Simulation summary

ScPd<sub>6</sub>Bi (P4/mmm) was studied in r2SCAN, where its 450 nm reflectance equals 61 %, its 550 nm reflectance equals 59 %, its 633 nm reflectance equals 57 % and its 650 nm reflectance equals 57 %.